{"compound": "C8H24N7Ta", "space_group": "C2/m", "method": "r2SCAN+rVV10", "electron effective mass m_e* at 17° from the (001) normal [m_0]": 17}
{"compound": "KNd(CO₃)₂", "space_group": "Pmn2₁, no. 31", "method": "r2SCAN meta-GGA", "electron effective mass m_e* along the b direction [m_0]": 1.6, "m_e*[100] [m_0]": 1.8, "effective mass of electrons along the crystallographic c axis [m_0]": 4.8}
{"compound": "CsRb₂MnBr₅", "space_group": "I4/mcm, no. 140", "method": "r2SCAN+U+rVV10", "ab-plane effective electron mass [m_0]": 3.9, "effective mass of electrons along the crystallographic c axis [m_0]": 3.7}
{"compound": "PbGa2NpCl8", "space_group": "P2/m", "method": "r2SCAN+rVV10", "electron effective mass along [101] [m_0]": 25}
{"compound": "K₂FeP₂O₆", "space_group": "C2/m, no. 12", "method": "r2SCAN+U", "electron effective mass m_e* along the b direction [m_0]": 9.3, "m_e* (2° from [100]) [m_0]": 36}
{"compound": "sodium trihydroxozincate (NaZn(OH)₃)", "space_group": "P4₂bc, no. 106", "method": "r2SCAN meta-GGA", "ab-plane effective electron mass [m_0]": 0.45, "effective mass of electrons along the crystallographic c axis [m_0]": 0.46}
{"compound": "CaMnF5", "space_group": "C2/c", "method": "r2SCAN+U", "electron effective mass m_e* along the b direction [m_0]": 2.7, "m_e* (12° from [100]) [m_0]": 42}
{"compound": "Ba₂Ti₆O₁₁N₂", "space_group": "Cm, no. 8", "method": "r2SCAN meta-GGA", "electron effective mass m_e* along the b direction [m_0]": 0.83, "electron effective mass m_e* at 21° from the (001) normal [m_0]": 43}